Within r2SCAN, a Zn atom (bonded to 3 O; 3.02 Å from the defect) at an O vacancy with one H 3.5 Å away (charge -1; as H on metal; the missing O was bonded to 1 In and 3 Zn; the metals nearest to the vacant site are In at 1.6 Å, Zn at 1.9 Å, Zn at 2.6 Å, Zn at 2.6 Å and Zn at 3.0 Å) in amorphous InZnO_x (In/Zn = 1/5) (remark: such values missed their lab check; a learned potential made the glass; metals trap two of the electrons, and in HSE06 such forms are almost never as stable as charge +1; includes a lasting rearrangement of the glass) is found to have a ⁶⁷Zn C_Q of 52.5 MHz and a quadrupolar asymmetry parameter η_Q of 0.23.
A Zn atom (bonded to 4 O; 2.27 Å from the defect) at interstitial H (charge +1; as a hydroxyl; nearest metals Zn at 2.3 Å, Zn at 2.5 Å, Zn at 2.5 Å, Zn at 2.6 Å and Ga at 2.8 Å) in amorphous In-Ga-Zn oxide (In:Ga:Zn = 2:1:3) was studied in r2SCAN (remark: such values missed their lab check; a learned potential made the glass; the sign means little, as η is near 1), where its ⁶⁷Zn C_Q equals 25.7 MHz and its quadrupolar asymmetry parameter η_Q equals 0.91.
Within LAK on r2SCAN geometries, a Zn atom (bonded to 4 O; 3.29 Å from the defect) (the lower in coupling of 2 such) at an O vacancy with one H 2.0 Å away (charge -1; as H on metal; the missing O was bonded to 1 In and 3 Zn; the metals nearest to the vacant site are In at 1.6 Å, Zn at 1.9 Å, Zn at 2.1 Å, Zn at 2.6 Å and Zn at 3.3 Å) in amorphous InZnO_x (In/Zn = 1/1) (remark: such values missed their lab check; a learned potential made the glass; it may ionize in a larger cell; metals trap two of the electrons, and in HSE06 such forms are almost never as stable as charge +1) is found to have a ⁶⁷Zn C_Q of 18.8 MHz.
A Zn atom (bonded to 3 O; to 4 O without the defect; 1.64 Å from the defect) at an O vacancy (charge 0; the missing O was bonded to 1 In, 1 Ga and 1 Zn; nearest metals Ga at 1.6 Å, Zn at 1.6 Å, In at 1.9 Å, Ga at 3.5 Å and Ga at 3.6 Å) in InGaZnO4 quenched into the amorphous state at 3 K ps⁻¹ was studied in r2SCAN (remark: such values missed their lab check; a learned potential made the glass), where its ⁶⁷Zn C_Q equals -10.4 MHz and its quadrupolar asymmetry parameter η_Q equals 0.39.